First-principles data

According to SevenNet-l3i5 (machine-learned potential), Mn<sub>6</sub>Mo<sub>2</sub>W (Fmmm, orthorhombic) has an elastic Debye temperature of 353.6 K.
According to PET-OMat-S (machine-learned potential), In2Ga2N3As (Cm) has a shear modulus (Hill average) of 44.07 GPa, a Young's modulus (Hill average) of 113.4 GPa, a Poisson's ratio (Hill average) of 0.287, a Vickers hardness (empirical estimate) of 6.655 GPa, a longitudinal speed of sound in a polycrystal of 4.921 km/s and a transverse speed of sound in a polycrystal of 2.691 km/s.
At the PBEsol level, SrZnSi (P63/mmc) shows a formation energy of -0.46 eV per atom.
At the r2SCAN level, SrAu2Zn2 (I4/mmm) shows a density of 9.549 g/cm³, a mean distance to the nearest neighbour of 2.762 Å, a lattice constant a of 4.245 Å, a lattice constant c of 11.82 Å and a mean distance from the Zn site to its 4 nearest neighbours of 2.623 Å.
At the HSE06 level, CoSnF<sub>6</sub> (R-3, rhombohedral) shows a largest spin moment on one atom of 2.791 μB.
At the r2SCAN level, KAsF<sub>4</sub> (C2, monoclinic) (biaxially strained by +0.75% in the (001) plane) shows a static dielectric constant of 6.2.
According to r2SCAN, MgY<sub>2</sub>O<sub>4</sub> (Fd-3m, cubic) has a highest zone-centre vibration of the computed cell of 554.3 cm⁻¹.
At the PET-MAD-S 1.6 (machine-learned potential) level, ordered Mg<sub>0.75</sub>Hg<sub>0.25</sub>Se (P-43m, cubic) (under biaxial strain of +2.4% in the (111) plane, other dimensions fixed) shows an energy relative to the unstrained cell of 10.31 meV/atom and a mean in-plane stress, positive in tension of 2.420 GPa.
According to LDA, Sc2CoPt3Ag2 (Fmmm) (remark: doubtful: it includes the strain energy of another functional's geometry) has a formation energy of -0.62 eV per atom.
According to PBEsol+DMFT, YNiAuZn (R3m, rhombohedral) has a largest lasting moment of a d shell in the paramagnet of 0.051 μB, a largest instantaneous moment of a d shell of 0.938 μB and a mass enhancement of the quasiparticles of 1.112.
At the LDA level, CaY<sub>2</sub>SnN (P4/mmm, tetragonal) shows a volume of 20.9 Å³ per atom.
According to HSE06, ordered Mg<sub>0.6</sub>Zn<sub>0.4</sub>O (I4/mmm, tetragonal) (at a pressure of 12 GPa) has a calculated band gap of 4.39 eV.
According to r2SCAN, Cu2CdGeS4 (I-4) (at the lattice parameters of Cu2ZnGeS4) has a mean distance to the nearest neighbour of 2.260 Å and a mean distance from the Cd site to its 4 nearest neighbours of 2.465 Å.
According to PBEsol+SOC, Ti<sub>3</sub>Nb<sub>2</sub>Pd (P4/mmm, tetragonal) has a density of states within about 0.2 eV of the Fermi level of 1.277 states/eV per atom.
At the rVV10 level, Al<sub>2</sub>S<sub>2</sub>Se (C2/m, monoclinic) shows a mean electron effective mass of 0.65 electron masses.
At the MS-PBEl level, AuGaSe<sub>2</sub> (I-42d, tetragonal) shows a volume of 24.7 Å³ per atom.